DFT results

adsorbate-free β-Si₃N₄(0001), surface Si atom (bonded to 3 N, and to F of the adsorbate; 0.2 Å below the adsorbate-free surface's top heavy atom; one of 2 alike) beside reacted XeF2 (split into Xe (on Si) and 2 × F (on Si)), coverage 0.67 per nm² | HSE06 ΔSCF on r2SCAN+rVV10 geometries (remark: its lab check passed, but had no case like this; the surface is metastable, as it has a lower form; other products may be lower; functionals disagree widely) | Si 2p3/2 core-level binding energy (CLBE, from the surface's pre-adsorption vacuum level, aligned to one measured peak) 107.77 eV | ΔBE(Si 2p3/2) vs. the substrate peak 0.96 eV
fluorine-passivated Si(100)-2×1 surface with a single F on every dimer atom, surface Si atom (bonded to 3 Si, and to Ru of the adsorbate; 2.6 Å below the adsorbate-free surface's top heavy atom) beside reacted RuO4 (split into O2Ru (on Si) and 2 × O (on Si)), coverage 0.85 per nm² | PBEsol ΔSCF on r2SCAN+rVV10 geometries (remark: its lab check passed, but had no case like this; other products may be lower) | Si 2p3/2 core-level binding energy (CLBE, from the surface's pre-adsorption vacuum level, aligned to one measured peak) 105.73 eV | ΔBE(Si 2p3/2) vs. the substrate peak 0.09 eV